DFT results

| crystal | symmetry | method | mean radius of the first coordination shell around the thallium site [Å] |
|---|---|---|---|
| monoclinic MgGeTl<sub>2</sub>In<sub>2</sub>O<sub>8</sub> | Cm | r2SCAN | 2.428 |